Task: estimate the HSE06+D3(BJ) result for AlGaPbBr$_{6}$ [R3, #146] (remark: doubtful: it includes the strain energy of another functional's geometry).
Answer: energy of mixing from Ga2PbBr6 and Al2PbBr6 in the R3 structure -14.68 meV/atom

Q: What does SCAN+rVV10 give for substitutional Pd on the Pt site (Pd$_{Pt}$) in Ba$_{6}$PtNi [P$\bar{3}$1c, #163] (1 in 4) (remark: doubtful: it includes the strain energy of another functional's geometry)?
A: The substitution energy is 0.92 eV.

Task: estimate the r²SCAN result for the (0001) surface of hexagonal Ni$_{3}$In (8.3 Å film).
Answer: work function 4.71 eV

Task: estimate the r²SCAN result for the (110) surface of Ru$_{2}$RhAl$_{3}$ [P4/mmm, #123] (8.4 Å film).
Answer: density of states within about 0.2 eV of the Fermi level 0.671 states/eV per atom

Task: estimate the vdW-DF3-opt1 result for the (100) surface of Ca$_{2}$MgSe$_{3}$ [Immm, #71] (8.1 Å film).
Answer: electron affinity 3.42 eV

Q: What does vdW-DF-C09 give for substitutional Se on the S site (Se$_{S}$) (site 2 of 5) in Hf$_{2}$TaS$_{5}$Te [P1, #1] (1 in 20) (remark: doubtful: the cells may differ in a second way, such as a distortion that only some of them made, so their differences needn't come from the stated change)?
A: The density of states within about 0.4 eV of the Fermi level is 0.276 states/eV per atom.

Q: What does HLE16 give for trigonal bismuth(III) fluoride?
A: The calculated band gap is 6.43 eV.

Q: What does GGA-PBEsol give for substitutional Ag on the Si site (Ag$_{Si}$) (site 1 of 2) in 4H-carborundum (1 in 16)?
A: The largest spin moment on one atom is 0.170 μB.

Q: What does r2SCAN+rVV10 give for Se substituting for As in CrAs2 [Pnn2] (1 in 24) (remark: doubtful: it includes the strain energy of another functional's geometry)?
A: The substitution energy is -0.48 eV.

Task: estimate the N12 result for Sr$_{2}$ZnPBi [P2$_{1}$/m, #11].
Answer: bulk modulus 33 GPa

Q: What does r²SCAN give for substitutional S on the N site (S$_{N}$) (site 2 of 2) in 413 MAX phase Ti$_{4}$AlN$_{3}$ (4.17% S)?
A: The largest spin moment on one atom is 0.060 μB.

Task: estimate the HSE06+D3(BJ) result for substitutional I on the Se site (I$_{Se}$) in TaMo$_{3}$S$_{6}$Se$_{2}$ [P$\bar{6}$m2, #187] (1 in 8).
Answer: substitution energy 0.16 eV

Q: What does GGA-PBEsol give for GdPd2GaSi2 [Cmmm]?
A: The volume is 16.4 Å³/atom.

Task: estimate the EAM (force field) result for Pt3Cu4 [C2/m].
Answer: shear modulus (Hill average) 46.48 GPa, Young's modulus (Hill average) 127.8 GPa, Poisson's ratio (Hill average) 0.375, longitudinal speed of sound in a polycrystal 3.831 km/s, transverse speed of sound in a polycrystal 1.711 km/s and elastic Debye temperature 247.4 K

Task: estimate the r2SCAN+rVV10 result for a neutral native O interstitial (O$_{i}$) in Ac$_{2}$MnO$_{2}$Se$_{2}$ [P$\bar{1}$, #2] (28-atom cell).
Answer: calculated widest gap near the Fermi level 1.660 eV and calculated gap between filled and empty levels 1.660 eV

Q: What does GGA-PBEsol give for a neutral Ga vacancy (V$_{Ga}$) in MgHfRhGa [F$\bar{4}$3m, #216] (32-atom cell)?
A: The density of states within about 0.4 eV of the Fermi level is 0.497 states/eV per atom.